Formula & Space group & Case & Theory & Remark & Result \\
\hline
B₁₃C₂ & R-3m & r2SCAN-optimized geometry & LAK + Boltzmann transport with a constant relaxation time & the same calculation in r2SCAN missed its lab check on Hall coefficients for a constant mean free path & low-field ordinary Hall constant at 295 K for a field applied along the a direction (positive if hole-like) 0.884 ×10⁻¹⁰ m³/C; 295 K low-field ordinary Hall coefficient (B along c, electrons negative, holes positive) 0.401 ×10⁻¹⁰ m³/C; direction-averaged ordinary low-field Hall coefficient RH at 295 K (negative for electrons) 0.723 ×10⁻¹⁰ m³/C \\
amorphous Al₂O₃ film surface with an areal OH density of 7.2/nm² & - & reaction [C6H6N]* + Mo(PhEt)2 → [C6H6N]Mo(PhEt)* + PhEt (Mo(PhEt)2 = bis(ethylbenzene)molybdenum) at a full inhibitor layer of aniline (bound by aniline + OH* → C6H6N* + H2O; 4.5 per nm²), 1.11 nm² surface unit cell & r2SCAN+rVV10 & not checked against measurements; one patch of a glass that a learned potential made; the slab has a lower form & ΔEr for forming the adsorbed products from the non-interacting reactants 1.49 eV; energy of the separated products relative to the separated reactants 2.02 eV \\
the reaction SiClI* → SiI* + Cl* on Si-terminated NbSi2(10-12) & - & - & harmonic transition-state theory on RPBE//rev-vdW-DF2 & - & base-10 logarithm of the forward reaction rate constant in s⁻¹ at 200 °C 8.3; base-10 logarithm of the forward reaction rate constant in s⁻¹ at 300 °C 9.0; base-10 logarithm of the forward reaction rate constant in s⁻¹ at 400 °C 9.5 \\
a-In–Ga–Zn–O with cation ratio In:Ga:Zn = 2:1:2 & - & Ga atom (bonded to 4 O; 3.70 Å from the defect) at interstitial H (charge -1; as H on metal; nearest metals Ga at 1.7 Å, In at 1.9 Å, In at 3.0 Å, Ga at 3.0 Å and In at 3.2 Å) & r2SCAN & not checked against measurements; a learned potential made the glass; usually not the lowest form at this charge; without the cell's charged background, about 0.2 eV higher per unit of positive charge; with the core hole its sign may differ & initial-state contribution to the Ga 1s binding energy shift from the average over Ga atoms in the defect-free film -0.29 eV; initial-state Ga 1s core-level binding energy shift relative to the same atom in the defect-free structure 0.01 eV \\
hydroxylated monoclinic HfO₂(-111) surface (2.3 terminal OH/nm², 2.3 bridging OH/nm²) & - & surface Hf atom (bonded to 6 O, and to N of the adsorbate; 1.5 Å below the adsorbate-free surface's top heavy atom) beside the adsorbed product of the step O-H* + O-Hf(NEt2)3* → (O)2Hf(NEt2)2* + HNEt2 (earlier: Hf(NEt2)4 binds at O-H and loses NEt2 as HNEt2), adsorbate coverage of 0.76 per nm² & r2SCAN on r2SCAN+rVV10 geometries & the product may have lower forms & ground-state Bader charge of Hf 2.63 e; final-state Bader charge of Hf, including the core-hole charge 2.75 e \\
Pt & Fm-3m & freestanding (111) thin film (t = 2.94 nm), 13-atomic-layer-thick film & PBEsol & - & geometry-optimised interlayer separation (layers 1 and 2 from the top) 2.279 Å; geometry-optimised interlayer separation (layers 2 and 3 from the top) 2.252 Å; geometry-optimised interlayer separation (layers 3 and 4 from the top) 2.254 Å \\
bare Mo(110) & - & ordered monolayer of the thiol C2H6S (R-SH → RS* + ½ H2, R = ethyl), 4.09 molecules per nm², 2 per cell & r2SCAN+rVV10 on rev-vdW-DF2 geometries & this kind of calculation missed its lab check; such changes were mostly too negative & work-function modification Δϕ due to the coating -1.99 eV \\
α-quartz SiO2 & P3221 & vacancy of O next to a vacancy of Si, charge -1, spin 1/2, about C1 symmetry, nucleus: Si with 4 O at 1.59 to 1.65 Å, 1.59 Å from the atom with the most spin & PBEsol on HSE06 geometries & - & integrated spin magnetization in the atom's Voronoi volume 0.011 electrons \\
CuAl & C2/m & (111) surface, outer planes as cut: Cu/AlCu/Cu/Al2 at depths of 0.0/0.3/0.7/1.4 Å, axes: 12.1 × 4.1 × 6.9 Å & r2SCAN+rVV10//rev-vdW-DF2 & not checked against measurements & E_surf (at mid-range chemical potentials) 1.9 J m-2 \\
wurtzite GaN containing 8.33 at.% lanthanum relative to total cations & - & (0001) epitaxial film, +3% biaxial strain, alloy modeled by one Ga₄₄La₄N₄₈ SQS, polarization reversal of 48 formula units along the lowest path found without constraints & HSE06 on r2SCAN+rVV10 geometries & - & calculated E_gap (at the transition state) 2.5 eV \\
RuCl₄* + AlH₂* → AlH₂Cl* + RuCl₃* step on the (100) surface of RuAl with Al termination & - & - & RPBE//rev-vdW-DF2 & - & energy barrier measured from the isolated adsorbed reactants 0.88 eV \\
InGaZnO4 & P2/m & Sn on In's site next to interstitial O, Ga and Zn ordered in rows, charge +1, on the In site with 6 O at 2.15 to 2.21 Å and the O site with 1 Ga at 1.94 Å and 3 In at 2.21 to 2.23 Å, atom: Sn with 6 O at 2.05 to 2.13 Å, part of the defect & HSE06 ΔSCF on r2SCAN geometries & such values missed their lab check, which had only other elements & Sn 3d core-level binding energy shift relative to substitutional Sn on the Ga site in charge state +1 -0.29 eV \\
oxidative addition reaction RhCl(PF₃)₂ + CH₄ → RhH(CH₃)Cl(PF₃)₂ in the gas phase & - & - & ωB97M-V//ωB97X-D3(BJ) & - & ratio of the Eckart tunneling-corrected to the uncorrected rate constant for the highest TS at 100 °C 1.4; ratio of the Eckart tunneling-corrected to the uncorrected rate constant for the highest TS at 200 °C 1.2; ratio of the Eckart tunneling-corrected to the uncorrected rate constant for the highest TS at 300 °C 1.1; ratio of the Eckart tunneling-corrected to the uncorrected rate constant for the highest TS at 400 °C 1.1 \\
c-In₂O₃ & - & O-Ti pair (Oᵢ–Ti_In), charge-state-specific ground-state geometry & DD-r2SCAN & not checked against measurements & defect relaxation volume in charge state +2 at EF = E_VBM 3.1 Å^3; ΔV_rel (q = +2, EF = EC) 14.5 Å^3 \\
amorphous indium-zinc oxide (1:1 In:Zn) & - & In atom (bonded to 5 O and 1 H; to 6 O without the defect; 2.27 Å from the defect) at an O vacancy holding two H (charge 0; as two H on metals; the missing O was bonded to 4 In; nearest metals In at 2.1 Å, In at 2.1 Å, In at 2.3 Å, In at 2.5 Å and In at 3.5 Å) & r2SCAN & such values missed their lab check, which had only other elements; a learned potential made the glass; includes a lasting rearrangement of the glass & ¹¹⁵In NQCC (C_Q) 196 MHz; asymmetry parameter of the nuclear quadrupole interaction 0.86 \\
gas-phase reaction SnMe3(NiPr2) → SnMe3(NHiPr) + propene & - & - & CCSD(T)//PBE0-D3(BJ) & not checked against measurements & ΔH(298 K) of reaction 61.2 kJ mol⁻¹ \\
AlN & P6₃mc & Fe substituting for Al at the I1 intrinsic stacking fault on (0001), charge state 0 & r2SCAN & - & magnetic moment of the iron atom on the lattice site closest to the fault 3.88 μ_B; local magnetic moment on Fe in the bulk-like region away from the fault 3.89 μ_B \\
C-doped polar orthorhombic Hf₀.₅Zr₀.₅O₂ (Pca2₁) with C on 6.25% of cation sites & - & cell and ions relaxed to zero stress, single Hf₁₅Zr₁₅C₂O₆₄ SQS cell & r2SCAN+rVV10 & - & Bader charge of C (average) 2.36 e; Bader charge of Hf (average) 2.73 e; Bader charge of Zr (average) 2.69 e; Bader charge of O (average) -1.34 e \\
the gas-phase reaction Zn(tBu)2 → Zn(tBu) + tBu & - & - & a collision-limit estimate on ωB97M(2)//PBE0-D3(BJ) & not checked against measurements & log10 of an upper bound on the high-pressure rate constant in s⁻¹ at 200 °C -6.8; log10 of an upper bound on the high-pressure rate constant in s⁻¹ at 300 °C -2.1; log10 of an upper bound on the high-pressure rate constant in s⁻¹ at 400 °C 1.3 \\
gas-phase ion-pair formation e⁻ + GeH3(OMe) → GeH2(OMe)⁺ + H⁻ + e⁻ & - & - & r2SCAN-D4//ωB97X-D3(BJ) & not checked against measurements & 0 K thermochemical threshold energy 10.08 eV \\
the reactant complex of the gas-phase reaction CH3C(O)OH + SiCl(OSiH3)3 → HCl + Si(OSiH3)3(OC(O)(CH3)) & - & singlet; second reactant: a molecular model of a chloride; surface modeled: silica & PW6B95-D3(BJ)//ωB97X-D3(BJ) & not checked against measurements & enthalpy relative to the separated reactants at 298 K -36.2 kJ mol⁻¹ \\
free pair of neutral yttrium and platinum atoms & - & lowest electronic state found, interaction energy divided by the bare nuclear Coulomb repulsion & scalar-relativistic r2SCAN & not checked against measurements & V(r)/[Z₁Z₂e²/(4πε₀r)] at a separation of 0.35 Å 0.0821; V(r)/[Z₁Z₂e²/(4πε₀r)] at a separation of 0.4 Å 0.0646; V(r)/[Z₁Z₂e²/(4πε₀r)] at a separation of 0.45 Å 0.0509; V(r)/[Z₁Z₂e²/(4πε₀r)] at a separation of 0.5 Å 0.0401; V(r)/[Z₁Z₂e²/(4πε₀r)] at a separation of 0.6 Å 0.0258; V(r)/[Z₁Z₂e²/(4πε₀r)] at a separation of 0.7 Å 0.0174 \\
diamond cubic Si & Fd-3m & interstitial vanadium (V, which isn't a vacancy), in the lowest form on its migration path & PBEsol & the same calculation in r2SCAN missed its lab check & defect relaxation volume in charge state +2 at EF = E_VBM 5.2 Å^3; ΔV_rel (q = +2, EF = EC) -0.9 Å^3 \\
Dy-doped tetragonal (P42/nmc) Hf₀.₅Zr₀.₅O₂ with Dy on 12.5% of cation sites and compensating vacancies on 3.12% of O sites & - & cell and ions relaxed to zero stress, single Hf₁₄Zr₁₄Dy₄O₆₂ SQS cell & PBEsol & not checked against measurements; the tetragonal cell is distorted, and is tetragonal only on average; nearer to cubic than to tetragonal & pseudocubic lattice parameter, shortest axis 5.108 Å; bpc (apc ≤ bpc ≤ cpc) 5.117 Å; long-axis lattice parameter of the pseudocubic cell 5.124 Å \\